Calculated properties

When the band of the scissor of NH2 bonded to Hf (one mode per cell) at the reacting site after the step O-HfI3* + NH3 → O-HfI2(NH2)* + HI (earlier: HfI4 binds at O-H and loses I as HI) on hydroxylated α-cristobalite SiO$_2$(101) (single silanols, 4.9 OH/nm²) (1.6 nm² supercell) is calculated with r2SCAN+rVV10 (remark: such values missed their lab check in r2SCAN+rVV10; the product may have lower forms), the ω$_{harm}$ is 1532 cm^-1 and the harmonic wavenumber ν̃ of the deuterated analogue (D instead of H) is 1139 cm^-1.